First-principles data

Q: What does r2SCAN+rVV10 give for the reaction Te-O + HF → Te-F + H-O of one molecule with one Te-O bond in amorphous TeO2 (at one 1.91 Å bond picked as typical, with the attacked Te bonded to 3 O, and the leaving O to 2 Te at an angle of 131° to the bond, before the molecule comes) (remark: a learned potential made the glass)?
A: The Bader charge on the attacked Te atom is 2.27 e and the atoms-in-molecules (AIM) net charge of the leaving oxygen is -1.20 e.